According to r2SCAN+rVV10, the reaction O-AlMe(OiPr)* + H2O → O-Al(OH)(OiPr)* + CH4 (co-reactant's ligand exchange; following O-H* + AlMe2(OiPr) → O-AlMe(OiPr)* + CH4; the grafted Al is bonded to one O and one OH of the surface) on monoclinic HfO$_2$($\bar{1}$11) with hydroxyl coverages of 2.3 OH/nm² (terminal) and 2.3 OH/nm² (bridging) (1.31 nm² cell) has a Bader charge of the reacting Al atom at the transition state of 2.57 e, a Bader charge of the reacting C atom at the transition state of -0.60 e, a Bader charge of the reacting O atom at the transition state of -1.37 e and a Bader charge of the reacting H atom at the transition state of 0.46 e.

According to r2SCAN ΔSCF on r2SCAN+rVV10 geometries, a C atom (in C2H6N; bonded to 3 H and N; one of 2 alike) of the adsorbed product of the step Hf(NMe2)4 → Hf(NMe2)3* + NMe2* on pristine (101) facet of anatase TiO$_2$ (coverage 0.86 per nm²) (remark: not checked against measurements; the product may have lower forms) has a core-level C 1s binding-energy shift (relative to C bonded to 3 H and N in gaseous Hf(NMe2)4, a mean over 8 such atoms) of -0.41 eV, an initial-state part of the C 1s shift (relative to C bonded to 3 H and N in gaseous Hf(NMe2)4, a mean over 8 such atoms) of 0.95 eV and a final-state (screening) part of the C 1s shift (relative to C bonded to 3 H and N in gaseous Hf(NMe2)4, a mean over 8 such atoms) of -1.36 eV.

According to transition-state theory on ωB97M-V//r2SCAN+rVV10, the reaction O-Mn(EtCp)* + H2O → O-Mn(OH)* + EtCpH (co-reactant's ligand exchange; following O-H* + Mn(EtCp)2 → O-Mn(EtCp)* + EtCpH; the grafted Mn is bonded to one O and one OH of the surface) on α-cristobalite SiO$_2$(101) with single silanols (one OH per surface Si) at 4.9 per nm² (1.63 nm² cell) (remark: r2SCAN+rVV10 missed its lab check on barriers; the products lie above the transition state) has a log10 of the rate constant of crossing the barrier in s⁻¹ (from the adsorbed state, 300 °C) of 5.1 and a log10 of the rate constant of crossing the barrier in s⁻¹ (from the adsorbed state, 400 °C) of 6.2.

According to HSE06 on r2SCAN geometries, an O atom (bonded to 1 In and 2 Ga; 2.92 Å from the defect) at an O vacancy (charge 0; the missing O was bonded to 1 In and 2 Ga; nearest metals Ga at 1.5 Å, Ga at 1.7 Å, In at 2.3 Å, In at 3.5 Å and In at 3.6 Å) in amorphous InGaO_x (In/Ga = 1/1) (remark: such values missed their lab check; a learned potential made the glass) has a quadrupole coupling C_Q of ¹⁷O of 4.44 MHz.